{"compound": "CoGa3", "space_group": "Cmcm", "method": "r²SCAN", "mean combined spin moment of each Co atom and the polarization it induces [Bohr magnetons]": 0.52}
{"compound": "Cs4Au6S5", "space_group": "P31m", "method": "HSE06", "computed smallest direct band-gap energy Eg,dir [eV]": 3.16, "computed band gap in the presence of spin-orbit coupling [eV]": 3.02, "computed lowest direct bandgap including spin-orbit interaction [eV]": 3.06}
{"compound": "La3GaBr3", "space_group": "#221", "method": "r2SCAN+rVV10", "R(450 nm) [%]": 32, "R(550 nm) [%]": 34, "R(633 nm) [%]": 38, "R(650 nm) [%]": 39}
{"compound": "K3Ca2RhO6", "space_group": "#12", "method": "r²SCAN", "VB1–VB2 splitting in the spin channel of the VBM [eV]": 0.31}
{"compound": "CaRhGe2", "space_group": "#63", "method": "r²SCAN", "mean atomic volume [Å^3/atom]": 18.8}
{"compound": "Ca6SeS5", "space_group": "#12", "method": "r²SCAN", "mh* at 3° from [10−1] [m_e]": 0.89, "hole effective mass perpendicular to that direction [m_e]": 0.87}
{"compound": "AgPdF6", "space_group": "P-1", "method": "r²SCAN", "C44 [GPa]": 26.0, "C55 [GPa]": 20.8, "C66 [GPa]": 14.9, "C14 [GPa]": 11.1, "C15 [GPa]": -7.5, "C16 [GPa]": 1.3}
{"compound": "Zr3Ta", "space_group": "#63", "method": "r²SCAN", "density of states at the Fermi level with spin-orbit coupling [per eV per atom]": 0.85, "spin-orbit-corrected cohesive energy E_coh [eV/atom]": 5.95}